Simulation summary

According to PBEsol, AgGaZr (F4̄3m) has a formation energy per atom of -0.17 eV/atom.